one Pb atom on free-standing monolayer 1H-WSe2 with a vacancy of one W and three of its Se neighbours (cut from the upper face), where it lands from above
functional: r2SCAN+rVV10
remark: this method missed its lab check
height above the mid-plane of the sheet: 2.46 angstrom

isolated Sr atom on defective free-standing ML 1H-MoSe₂ (one V_Se, upper Se sublayer), at the transition state for passing through
functional: r2SCAN+rVV10
height above the mid-plane of the sheet: -1.05 angstrom
q_Bader(Sr): 1.25 e
Hirshfeld-partitioned spin magnetization on Sr: 0.00 μB
total magnetic moment: 0.0 μB
nearest-neighbor Sr–Se distance: 2.62 angstrom
nearest-neighbor Sr–Mo distance: 2.76 angstrom

1H-WS₂ monolayer, free-standing, with two side-by-side S vacancies in the upper S plane and one Re atom, where it lands from above
functional: r2SCAN+rVV10
remark: this method missed its lab check
height above the mid-plane of the sheet: 1.85 angstrom

h-BN monolayer, free-standing, with a 21.8° tilt grain boundary of 5- and 7-membered rings with like-atom N-N bonds, and one V atom, where it lands from below
functional: r2SCAN+rVV10
remark: this method missed its lab check
height above the mid-plane of the sheet: -2.40 angstrom

one Cs atom on free-standing monolayer 1T-HfS2 with one S vacancy in the upper face, at the transition state for passing through
functional: r2SCAN+rVV10
height above the mid-plane of the sheet: -0.77 angstrom
q_Bader(Cs): 0.73 e
nearest-neighbor Cs–S distance: 2.99 angstrom
nearest-neighbor Cs–Hf distance: 3.57 angstrom
sheet deformation energy: 5.02 eV

1H-WSe₂ monolayer, free-standing, with two side-by-side Se vacancies in the upper Se plane and one V atom, where it lands from below
functional: r2SCAN+rVV10
remark: this method missed its lab check
height above the mid-plane of the sheet: -3.08 angstrom

one Sc atom on free-standing monolayer 1H-MoTe2 with one Te vacancy in the upper face, where it lands from above
functional: r2SCAN+rVV10
remark: this method missed its lab check
height above the mid-plane of the sheet: 1.99 angstrom

one Cr atom on free-standing monolayer 1H-MoS2 with one S vacancy in the upper face, at 4% biaxial tension, at the transition state for passing through
functional: r2SCAN+rVV10
remark: the top is a crossing of two electronic states
height above the mid-plane of the sheet: -0.62 angstrom
q_Bader(Cr): 0.81 e
Hirshfeld-partitioned spin magnetization on Cr: 2.03 μB
total magnetic moment: 0.0 μB
nearest-neighbor Cr–S distance: 2.19 angstrom
nearest-neighbor Cr–Mo distance: 2.28 angstrom

isolated Zn atom on defective free-standing ML 1H-MoTe₂ (one V_Te, upper Te sublayer), where it lands from above
functional: r2SCAN+rVV10
remark: this method missed its lab check
height above the mid-plane of the sheet: 1.54 angstrom